Computed values

* rhombohedral silver metavanadate (R-3): r²SCAN median energy of optical transitions 3.837 eV